DFT results

Formula & Space group & Functional & Remark & net magnetization [μB per atom] \\
\hline
RbPbCl$_{3}$ & Cm, #8 & r2SCAN+rVV10 & - & 0.00 \\
Y$_{3}$CuO$_{5}$ & P2$_{1}$/m, #11 & r2SCAN & - & 0.00 \\
LiBa$_{4}$MnWTeO$_{12}$ & P3m1, #156 & r2SCAN+U & - & 0.00 \\
MgV4O5 & I4/m & HSE06 & - & 0.00 \\
Bi$_{2}$VO$_{4}$ & P2$_{1}$/c, #14 & r2SCAN+U+rVV10 & the magnetic order is undecided & 0.21 \\
CsFeO$_{2}$ & P2$_{1}$3, #198 & r2SCAN+U & - & 0.00 \\
YAlB$_{4}$ & P4/mmm, #123 & r2SCAN & - & 0.00 \\
Fe$_{5}$Pt$_{2}$ & C2/m, #12 & r2SCAN & - & 2.23 \\